Computed values

gaseous Mo(CO)2, name: dicarbonylmolybdenum
functional: G0W0@ωB97X-D3(BJ)//ωB97X-D3(BJ)
remark: not checked against measurements; a ground state's spin is unsure
binding energy of occupied level 7 (counted from the highest, with levels of like energy grouped): 14.4 eV
binding energy of occupied level 8 (counted from the highest, with levels of like energy grouped): 14.7 eV
binding energy of occupied level 9 (counted from the highest, with levels of like energy grouped): 15.2 eV
binding energy of occupied level 10 (counted from the highest, with levels of like energy grouped): 17.5 eV
binding energy of occupied level 11 (counted from the highest, with levels of like energy grouped): 18.0 eV
binding energy of occupied level 12 (counted from the highest, with levels of like energy grouped): 33.2 eV

gaseous AsF2, name: arsenic difluoride
functional: G0W0@ωB97X-D3(BJ)//ωB97X-D3(BJ)
remark: not checked against measurements
binding energy of occupied level 7 (counted from the highest, with levels of like energy grouped): 16.4 eV
binding energy of occupied level 8 (counted from the highest, with levels of like energy grouped): 17.2 eV
binding energy of occupied level 9 (counted from the highest, with levels of like energy grouped): 20.7 eV
binding energy of occupied level 10 (counted from the highest, with levels of like energy grouped): 21.7 eV
binding energy of occupied level 11 (counted from the highest, with levels of like energy grouped): 36.6 eV
binding energy of occupied level 12 (counted from the highest, with levels of like energy grouped): 37.3 eV

gaseous Sc(SH), name: (sulfanyl)scandium
functional: G0W0@ωB97X-D3(BJ)//ωB97X-D3(BJ)
remark: not checked against measurements; a ground state's spin is unsure; spin-contaminated
binding energy of occupied level 7 (counted from the highest, with levels of like energy grouped): 38.9 eV

gaseous SiBr(OMe)2, name: bromodimethoxosilicon
functional: G0W0@ωB97X-D3(BJ)//ωB97X-D3(BJ)
remark: not checked against measurements
binding energy of occupied level 7 (counted from the highest, with levels of like energy grouped): 12.4 eV
binding energy of occupied level 8 (counted from the highest, with levels of like energy grouped): 12.8 eV
binding energy of occupied level 9 (counted from the highest, with levels of like energy grouped): 13.9 eV
binding energy of occupied level 10 (counted from the highest, with levels of like energy grouped): 14.3 eV
binding energy of occupied level 11 (counted from the highest, with levels of like energy grouped): 15.4 eV
binding energy of occupied level 12 (counted from the highest, with levels of like energy grouped): 16.1 eV

gaseous BMe(PH3), name: methyl(phosphine)boron
functional: G0W0@ωB97X-D3(BJ)//ωB97X-D3(BJ)
remark: not checked against measurements; a ground state's spin is unsure
binding energy of occupied level 7 (counted from the highest, with levels of like energy grouped): 14.2 eV
binding energy of occupied level 8 (counted from the highest, with levels of like energy grouped): 14.6 eV
binding energy of occupied level 9 (counted from the highest, with levels of like energy grouped): 14.7 eV
binding energy of occupied level 10 (counted from the highest, with levels of like energy grouped): 14.9 eV
binding energy of occupied level 11 (counted from the highest, with levels of like energy grouped): 15.9 eV
binding energy of occupied level 12 (counted from the highest, with levels of like energy grouped): 22.0 eV

gaseous TiF4(NMe3), name: tetrafluoro(trimethylamine)titanium
functional: G0W0@ωB97X-D3(BJ)//ωB97X-D3(BJ)
remark: not checked against measurements
binding energy of occupied level 7 (counted from the highest, with levels of like energy grouped): 15.2 eV
binding energy of occupied level 8 (counted from the highest, with levels of like energy grouped): 15.2 eV
binding energy of occupied level 9 (counted from the highest, with levels of like energy grouped): 15.5 eV
binding energy of occupied level 10 (counted from the highest, with levels of like energy grouped): 15.9 eV
binding energy of occupied level 11 (counted from the highest, with levels of like energy grouped): 17.1 eV
binding energy of occupied level 12 (counted from the highest, with levels of like energy grouped): 17.6 eV

gaseous TaCl4(NH2), name: amidotetrachlorotantalum
functional: G0W0@ωB97X-D3(BJ)//ωB97X-D3(BJ)
remark: not checked against measurements
binding energy of occupied level 7 (counted from the highest, with levels of like energy grouped): 13.6 eV
binding energy of occupied level 8 (counted from the highest, with levels of like energy grouped): 13.9 eV
binding energy of occupied level 9 (counted from the highest, with levels of like energy grouped): 14.5 eV
binding energy of occupied level 10 (counted from the highest, with levels of like energy grouped): 15.3 eV
binding energy of occupied level 11 (counted from the highest, with levels of like energy grouped): 17.8 eV
binding energy of occupied level 12 (counted from the highest, with levels of like energy grouped): 24.7 eV

gaseous CH2FO, name: fluoromethoxy radical
functional: G0W0@ωB97X-D3(BJ)//ωB97X-D3(BJ)
remark: not checked against measurements
binding energy of occupied level 7 (counted from the highest, with levels of like energy grouped): 17.2 eV
binding energy of occupied level 8 (counted from the highest, with levels of like energy grouped): 17.7 eV
binding energy of occupied level 9 (counted from the highest, with levels of like energy grouped): 18.2 eV
binding energy of occupied level 10 (counted from the highest, with levels of like energy grouped): 18.5 eV
binding energy of occupied level 11 (counted from the highest, with levels of like energy grouped): 19.1 eV
binding energy of occupied level 12 (counted from the highest, with levels of like energy grouped): 22.4 eV

gaseous SeH(SiH3), name: hydrido(silyl)selenium
functional: G0W0@ωB97X-D3(BJ)//ωB97X-D3(BJ)
remark: not checked against measurements
binding energy of occupied level 7 (counted from the highest, with levels of like energy grouped): 22.4 eV

gaseous ZrClBr3, name: tribromochlorozirconium
functional: G0W0@ωB97X-D3(BJ)//ωB97X-D3(BJ)
remark: not checked against measurements
binding energy of occupied level 7 (counted from the highest, with levels of like energy grouped): 23.9 eV
binding energy of occupied level 8 (counted from the highest, with levels of like energy grouped): 24.8 eV
binding energy of occupied level 9 (counted from the highest, with levels of like energy grouped): 38.8 eV

gaseous W(CO)4(CNMe), name: tetracarbonyl(methyl isocyanide)tungsten
functional: G0W0@ωB97X-D3(BJ)//ωB97X-D3(BJ)
remark: not checked against measurements
binding energy of occupied level 7 (counted from the highest, with levels of like energy grouped): 14.2 eV
binding energy of occupied level 8 (counted from the highest, with levels of like energy grouped): 14.8 eV
binding energy of occupied level 9 (counted from the highest, with levels of like energy grouped): 14.8 eV
binding energy of occupied level 10 (counted from the highest, with levels of like energy grouped): 15.2 eV
binding energy of occupied level 11 (counted from the highest, with levels of like energy grouped): 15.8 eV
binding energy of occupied level 12 (counted from the highest, with levels of like energy grouped): 16.9 eV

gaseous Si(vinyl)Cl, name: chloro(vinyl)silicon
functional: G0W0@ωB97X-D3(BJ)//ωB97X-D3(BJ)
binding energy of occupied level 7 (counted from the highest, with levels of like energy grouped): 15.8 eV
binding energy of occupied level 8 (counted from the highest, with levels of like energy grouped): 17.0 eV
binding energy of occupied level 9 (counted from the highest, with levels of like energy grouped): 19.6 eV

gaseous PtI2, name: platinum diiodide
functional: G0W0@ωB97X-D3(BJ)//ωB97X-D3(BJ)
remark: not checked against measurements
binding energy of occupied level 7 (counted from the highest, with levels of like energy grouped): 10.7 eV
binding energy of occupied level 8 (counted from the highest, with levels of like energy grouped): 10.9 eV
binding energy of occupied level 9 (counted from the highest, with levels of like energy grouped): 11.1 eV
binding energy of occupied level 10 (counted from the highest, with levels of like energy grouped): 12.8 eV
binding energy of occupied level 11 (counted from the highest, with levels of like energy grouped): 13.5 eV
binding energy of occupied level 12 (counted from the highest, with levels of like energy grouped): 14.0 eV

gaseous CF3C≡CF, name: tetrafluoropropyne
functional: G0W0@ωB97X-D3(BJ)//ωB97X-D3(BJ)
remark: not checked against measurements
binding energy of occupied level 7 (counted from the highest, with levels of like energy grouped): 20.7 eV
binding energy of occupied level 8 (counted from the highest, with levels of like energy grouped): 21.1 eV
binding energy of occupied level 9 (counted from the highest, with levels of like energy grouped): 22.2 eV
binding energy of occupied level 10 (counted from the highest, with levels of like energy grouped): 24.4 eV
binding energy of occupied level 11 (counted from the highest, with levels of like energy grouped): 26.5 eV
binding energy of occupied level 12 (counted from the highest, with levels of like energy grouped): 38.6 eV

gaseous Rh(iPr-amd), name: (N,N'-diisopropylacetamidinato)rhodium
functional: G0W0@ωB97X-D3(BJ)//ωB97X-D3(BJ)
remark: not checked against measurements; a ground state's spin is unsure; spin-contaminated
binding energy of occupied level 7 (counted from the highest, with levels of like energy grouped): 10.1 eV
binding energy of occupied level 8 (counted from the highest, with levels of like energy grouped): 10.9 eV
binding energy of occupied level 9 (counted from the highest, with levels of like energy grouped): 11.0 eV
binding energy of occupied level 10 (counted from the highest, with levels of like energy grouped): 11.2 eV
binding energy of occupied level 11 (counted from the highest, with levels of like energy grouped): 12.1 eV
binding energy of occupied level 12 (counted from the highest, with levels of like energy grouped): 12.4 eV

gaseous BH(iPr)2, name: diisopropylborane
functional: G0W0@ωB97X-D3(BJ)//ωB97X-D3(BJ)
binding energy of occupied level 7 (counted from the highest, with levels of like energy grouped): 14.1 eV
binding energy of occupied level 8 (counted from the highest, with levels of like energy grouped): 14.9 eV
binding energy of occupied level 9 (counted from the highest, with levels of like energy grouped): 15.5 eV
binding energy of occupied level 10 (counted from the highest, with levels of like energy grouped): 16.8 eV
binding energy of occupied level 11 (counted from the highest, with levels of like energy grouped): 18.9 eV
binding energy of occupied level 12 (counted from the highest, with levels of like energy grouped): 19.9 eV

gaseous Cr(CO)4(CNMe), name: tetracarbonyl(methyl isocyanide)chromium
functional: G0W0@ωB97X-D3(BJ)//ωB97X-D3(BJ)
remark: not checked against measurements
binding energy of occupied level 7 (counted from the highest, with levels of like energy grouped): 13.6 eV
binding energy of occupied level 8 (counted from the highest, with levels of like energy grouped): 13.7 eV
binding energy of occupied level 9 (counted from the highest, with levels of like energy grouped): 14.6 eV
binding energy of occupied level 10 (counted from the highest, with levels of like energy grouped): 14.9 eV
binding energy of occupied level 11 (counted from the highest, with levels of like energy grouped): 15.3 eV
binding energy of occupied level 12 (counted from the highest, with levels of like energy grouped): 15.9 eV

gaseous SiF2(NiPr2), name: (diisopropylamido)difluorosilicon
functional: G0W0@ωB97X-D3(BJ)//ωB97X-D3(BJ)
remark: not checked against measurements
binding energy of occupied level 7 (counted from the highest, with levels of like energy grouped): 13.8 eV
binding energy of occupied level 8 (counted from the highest, with levels of like energy grouped): 13.9 eV
binding energy of occupied level 9 (counted from the highest, with levels of like energy grouped): 14.5 eV
binding energy of occupied level 10 (counted from the highest, with levels of like energy grouped): 14.5 eV
binding energy of occupied level 11 (counted from the highest, with levels of like energy grouped): 14.9 eV
binding energy of occupied level 12 (counted from the highest, with levels of like energy grouped): 15.1 eV

gaseous RhI3, name: rhodium triiodide
functional: G0W0@ωB97X-D3(BJ)//ωB97X-D3(BJ)
remark: not checked against measurements; a ground state's spin is unsure
binding energy of occupied level 7 (counted from the highest, with levels of like energy grouped): 11.9 eV
binding energy of occupied level 8 (counted from the highest, with levels of like energy grouped): 20.9 eV
binding energy of occupied level 9 (counted from the highest, with levels of like energy grouped): 21.5 eV

gaseous Si(OMe)3(OPh), name: trimethoxy(phenoxy)silane
functional: G0W0@ωB97X-D3(BJ)//ωB97X-D3(BJ)
binding energy of occupied level 7 (counted from the highest, with levels of like energy grouped): 12.0 eV
binding energy of occupied level 8 (counted from the highest, with levels of like energy grouped): 12.4 eV
binding energy of occupied level 9 (counted from the highest, with levels of like energy grouped): 12.7 eV
binding energy of occupied level 10 (counted from the highest, with levels of like energy grouped): 13.1 eV
binding energy of occupied level 11 (counted from the highest, with levels of like energy grouped): 14.0 eV
binding energy of occupied level 12 (counted from the highest, with levels of like energy grouped): 14.4 eV

gaseous BCl(OtBu), name: (tert-butoxo)chloroboron
functional: G0W0@ωB97X-D3(BJ)//ωB97X-D3(BJ)
remark: not checked against measurements
binding energy of occupied level 7 (counted from the highest, with levels of like energy grouped): 12.5 eV
binding energy of occupied level 8 (counted from the highest, with levels of like energy grouped): 13.5 eV
binding energy of occupied level 9 (counted from the highest, with levels of like energy grouped): 13.6 eV
binding energy of occupied level 10 (counted from the highest, with levels of like energy grouped): 14.0 eV
binding energy of occupied level 11 (counted from the highest, with levels of like energy grouped): 14.8 eV
binding energy of occupied level 12 (counted from the highest, with levels of like energy grouped): 15.2 eV

gaseous MnS, name: manganese monosulfide
functional: G0W0@ωB97X-D3(BJ)//ωB97X-D3(BJ)
remark: not checked against measurements
binding energy of occupied level 7 (counted from the highest, with levels of like energy grouped): 18.9 eV
binding energy of occupied level 8 (counted from the highest, with levels of like energy grouped): 19.0 eV

gaseous ZrCl3(SMe), name: trichloro(methanethiolato)zirconium
functional: G0W0@ωB97X-D3(BJ)//ωB97X-D3(BJ)
remark: not checked against measurements
binding energy of occupied level 7 (counted from the highest, with levels of like energy grouped): 13.6 eV
binding energy of occupied level 8 (counted from the highest, with levels of like energy grouped): 16.0 eV
binding energy of occupied level 9 (counted from the highest, with levels of like energy grouped): 20.7 eV
binding energy of occupied level 10 (counted from the highest, with levels of like energy grouped): 24.6 eV
binding energy of occupied level 11 (counted from the highest, with levels of like energy grouped): 24.8 eV
binding energy of occupied level 12 (counted from the highest, with levels of like energy grouped): 38.5 eV

gaseous IrF(CO)2, name: dicarbonylfluoroiridium
functional: G0W0@ωB97X-D3(BJ)//ωB97X-D3(BJ)
remark: not checked against measurements
binding energy of occupied level 7 (counted from the highest, with levels of like energy grouped): 15.2 eV
binding energy of occupied level 8 (counted from the highest, with levels of like energy grouped): 16.2 eV
binding energy of occupied level 9 (counted from the highest, with levels of like energy grouped): 16.7 eV
binding energy of occupied level 10 (counted from the highest, with levels of like energy grouped): 17.1 eV
binding energy of occupied level 11 (counted from the highest, with levels of like energy grouped): 17.6 eV
binding energy of occupied level 12 (counted from the highest, with levels of like energy grouped): 18.0 eV